| formula | space group | case | theory | remark | result |
|---|---|---|---|---|---|
| RuMo3 | Pm-3n, No. 223 | Ru-site Co (Co_{Ru}), dopant: Co, 25% | HSE06 | - | electronic DOS in a window of about ±0.4 eV centered on the Fermi energy 0.741 states/eV per atom; degree of spin polarisation around E_F 2.91 %; net μ_spin per cell 4.303 μ_B; largest single-site spin moment (m_max) 2.269 μ_B |
| MgLaPd2Zn | I-4m2 | neutral Mg-on-Zn antisite, 25-atom cell | HSE06 | - | electronic DOS in a window of about ±0.4 eV centered on the Fermi energy 0.413 states/eV per atom |
| Cu2In | Cmcm | neutral O interstitial, 36-atom cell | PBEsol | - | electronic DOS in a window of about ±0.4 eV centered on the Fermi energy 0.282 states/eV per atom |
| InRh4Ca2Sb3 | P-4m2, No. 115 | neutral Sb vacancy (V_{Sb}) (4-fold site), 30-atom supercell | HSEsol | - | electronic DOS in a window of about ±0.4 eV centered on the Fermi energy 0.447 states/eV per atom |
| TiPd5Sb | P4/mmm | neutral Pd-on-Sb antisite, 28-atom cell | MS1 | - | electronic DOS in a window of about ±0.4 eV centered on the Fermi energy 0.261 states/eV per atom |
| Ca8PN4 | F-43m, No. 216 | N-site C (C_{N}), dopant: C, 25% | r2SCAN+rVV10 | doubtful: the average over energy may be far from the value at the Fermi level itself, and can even change the other way | electronic DOS in a window of about ±0.4 eV centered on the Fermi energy 0.564 states/eV per atom |
| Ti2Ir2SiGe | P-6m2 | - | r2SCAN+SOC | - | electronic DOS in a window of about ±0.4 eV centered on the Fermi energy 0.623 states/eV per atom |
| ZrCoNi6 | P4/mmm | - | LDA | - | electronic DOS in a window of about ±0.4 eV centered on the Fermi energy 1.107 states/eV per atom; degree of spin polarisation around E_F -51.66 %; largest single-site spin moment (m_max) 1.756 μ_B; magnetocrystalline anisotropy energy (positive for an easy axis) -0.060 meV/atom; MAE per unit volume (positive for easy-axis anisotropy) -0.865 MJ/m³; M_orb for the most magnetic atomic species 0.134 μ_B |
| Sc4Ru2NiGa | R-3m | Y substituting for Sc (next to 3 Ga, 1 Ni, 4 Ru and 6 Sc), 1 in 16 | PBEsol | - | electronic DOS in a window of about ±0.4 eV centered on the Fermi energy 0.546 states/eV per atom |
| TiTe5 | Cmcm, No. 63 | - | optB86b-vdW | doubtful | electronic DOS in a window of about ±0.4 eV centered on the Fermi energy 0.282 states/eV per atom |
| PtLaAs | P-6m2, No. 187 | - | rSCAN | - | electronic DOS in a window of about ±0.4 eV centered on the Fermi energy 0.327 states/eV per atom |
| CoMn2VTa2 | Cmcm, No. 63 | - | PBEsol | - | electronic DOS in a window of about ±0.4 eV centered on the Fermi energy 1.307 states/eV per atom; mixing energy relative to Ta2VMn3 and Ta2VCo3 in the P63/mmc structure 7.342 meV/atom |
| Cu2MgSr | P6_3/mmc, No. 194 | - | HSEsol | - | electronic DOS in a window of about ±0.4 eV centered on the Fermi energy 0.398 states/eV per atom |
| ZrHfCS | R3m, No. 160 | neutral Hf vacancy (V_{Hf}), 28-atom supercell | HSE06 | - | electronic DOS in a window of about ±0.4 eV centered on the Fermi energy 0.275 states/eV per atom |
| Hf4CuZn | P4/mmm | Ni substituting for Cu, 1 in 4 | BEEF-vdW | - | electronic DOS in a window of about ±0.4 eV centered on the Fermi energy 0.685 states/eV per atom |
| V6WMo | Amm2 | Fe substituting for Mo, 1 in 4 | PBEsol | - | electronic DOS in a window of about ±0.4 eV centered on the Fermi energy 1.191 states/eV per atom |
| Mg5Si3 | Fmmm, No. 69 | Si-site As (As_{Si}) (5-fold site), substitution level 1/12 | r2SCAN | - | electronic DOS in a window of about ±0.4 eV centered on the Fermi energy 0.280 states/eV per atom |
| In2Ni6N | Fm-3m, No. 225 | In-site Sn (Sn_{In}), substitution level 1/8 | SOGGA | - | electronic DOS in a window of about ±0.4 eV centered on the Fermi energy 0.620 states/eV per atom |
| In4Cu2AuNi5 | P3m1, No. 156 | - | PBEsol | - | electronic DOS in a window of about ±0.4 eV centered on the Fermi energy 0.516 states/eV per atom |
| SnY2C | R-3m, No. 166 | neutral H at an interstitial site (H_{i}), 28-atom supercell | r2SCAN+SOC | - | electronic DOS in a window of about ±0.4 eV centered on the Fermi energy 0.295 states/eV per atom |
| AgCoBa2N | P4/mmm, No. 123 | neutral Ag vacancy (V_{Ag}), 30-atom supercell | r2SCAN | - | electronic DOS in a window of about ±0.4 eV centered on the Fermi energy 0.515 states/eV per atom |
| Hf3ZrTi4Ge4 | Amm2 | - | PBEsol | - | electronic DOS in a window of about ±0.4 eV centered on the Fermi energy 0.869 states/eV per atom; mixing energy relative to HfTiGe and ZrTiGe in the I4/mmm structure 0.410 meV/atom |
| CrZr7N8 | R-3m, No. 166 | - | r2SCAN | - | electronic DOS in a window of about ±0.4 eV centered on the Fermi energy 0.310 states/eV per atom; degree of spin polarisation around E_F -5.85 %; largest single-site spin moment (m_max) 2.376 μ_B |
| IrMgLi2 | P-43m, No. 215 | Mg-site Mn (Mn_{Mg}) (next to 4 Ir, 4 Li and 6 Mg), substitution level 1/8 | r2SCAN | - | electronic DOS in a window of about ±0.4 eV centered on the Fermi energy 0.341 states/eV per atom; degree of spin polarisation around E_F 8.00 %; net μ_spin per cell 4.29 μ_B; largest single-site spin moment (m_max) 3.945 μ_B |